DFT-r2SCAN gives lithium niobite (LiNbO₂) a larger of the average electron and hole effective masses of 2.71 m_0.
DFT-r2SCAN gives Sb2O3 (Pccn) a larger of the average electron and hole effective masses of 1.26 m_0 and a heavier-to-lighter carrier mean effective mass ratio of 2.18.
r2SCAN+rVV10 predicts that ZnBe₃I₄Br₄ (C2) has a larger of the average electron and hole effective masses of 3.71 m_0 and a heavier-to-lighter carrier mean effective mass ratio of 2.23.
r2SCAN+rVV10 gives Sr₃In₂P₄ (Pnnm) a larger of the average electron and hole effective masses of 0.48 m_0.
DFT-r2SCAN predicts that CaZn₂P₂ (P-3m1) has a larger of the average electron and hole effective masses of 0.38 m_0.
r2SCAN+rVV10 predicts that InSe (C2/m) has a larger of the average electron and hole effective masses of 0.78 m_0.
DFT-r2SCAN predicts that SrZn₂P₂ (P-3m1) has a larger of the average electron and hole effective masses of 0.38 m_0.
DFT-r2SCAN gives barium tellurite (BaTeO₃) (R3m) a larger of the average electron and hole effective masses of 1.21 m_0 and a heavier-to-lighter carrier mean effective mass ratio of 1.89.
r2SCAN+rVV10 predicts that Ba3Pb5S8 (R3m) has a larger of the average electron and hole effective masses of 0.38 m_0.
DFT-r2SCAN predicts that Hg₂GeSe₄ (I-4) has a larger of the average electron and hole effective masses of 0.73 m_0.
r2SCAN+rVV10 predicts that cesium magnesium triiodide (CsMgI₃) (P6₃/mmc) has a larger of the average electron and hole effective masses of 1.04 m_0 and a heavier-to-lighter carrier mean effective mass ratio of 1.93.
r2SCAN+rVV10 predicts that Cs₂CuScI₆ (Fm-3m) has a larger of the average electron and hole effective masses of 0.97 m_0 and a heavier-to-lighter carrier mean effective mass ratio of 1.54.
r2SCAN+rVV10 predicts that Li₄AgCl₅ (R-3m) has a larger of the average electron and hole effective masses of 5.71 m_0 and a heavier-to-lighter carrier mean effective mass ratio of 6.54.
r2SCAN+rVV10 gives double perovskite strontium aluminum niobate a larger of the average electron and hole effective masses of 1.76 m_0 and a heavier-to-lighter carrier mean effective mass ratio of 1.55.
r2SCAN+rVV10 gives Cs₂KScI₆ (Fm-3m) a larger of the average electron and hole effective masses of 2.54 m_0 and a heavier-to-lighter carrier mean effective mass ratio of 1.68.
r2SCAN+rVV10 gives Sr₂PbSe₃ (P4/mmm) a larger of the average electron and hole effective masses of 0.21 m_0.
DFT-r2SCAN gives SrPb2O3 (P213) a larger of the average electron and hole effective masses of 0.61 m_0.
r2SCAN+rVV10 gives CsSnBr2Cl (Pmc21) a larger of the average electron and hole effective masses of 0.21 m_0.
r2SCAN+rVV10 predicts that LiGeBr₃ (Pnma) has a larger of the average electron and hole effective masses of 2.18 m_0 and a heavier-to-lighter carrier mean effective mass ratio of 2.29.
DFT-r2SCAN predicts that Sb2(AsO4)(PO4) (P-1) has a larger of the average electron and hole effective masses of 1.55 m_0 and a heavier-to-lighter carrier mean effective mass ratio of 1.29.
r2SCAN+rVV10 predicts that PtGeS (Pca2₁) has a larger of the average electron and hole effective masses of 0.42 m_0.
DFT-r2SCAN gives anti-Ruddlesden–Popper Ba4As2O (I4/mmm) a larger of the average electron and hole effective masses of 0.48 m_0.
r2SCAN+rVV10 predicts that Tl₅Se₂Cl (P4/ncc) has a larger of the average electron and hole effective masses of 0.40 m_0.
DFT-r2SCAN predicts that cubic antiperovskite Ca₃SbN has a larger of the average electron and hole effective masses of 0.32 m_0.
DFT-r2SCAN predicts that cuprite-type argentous oxide has a larger of the average electron and hole effective masses of 1.13 m_0.
DFT-r2SCAN predicts that NaZnP (P63/mmc) has a larger of the average electron and hole effective masses of 0.44 m_0.
r2SCAN+rVV10 gives KCuP₂Se₅ (P2₁/c) a larger of the average electron and hole effective masses of 2.69 m_0.
r2SCAN+rVV10 predicts that SnWO4 (Pnna) has a larger of the average electron and hole effective masses of 2.40 m_0.
r2SCAN+rVV10 predicts that monoclinic zinc diarsenide has a larger of the average electron and hole effective masses of 0.31 m_0.
r2SCAN+rVV10 predicts that ordered GaPSe₀.₇₅S₃.₂₅ (P1) has a larger of the average electron and hole effective masses of 1.44 m_0 and a heavier-to-lighter carrier mean effective mass ratio of 1.15.
r2SCAN+rVV10 gives Sr₂GaNbO₆ (C2/m) a larger of the average electron and hole effective masses of 1.92 m_0 and a heavier-to-lighter carrier mean effective mass ratio of 1.03.
DFT-r2SCAN predicts that NaGe₃P₃ (Pmc2₁) has a larger of the average electron and hole effective masses of 0.94 m_0.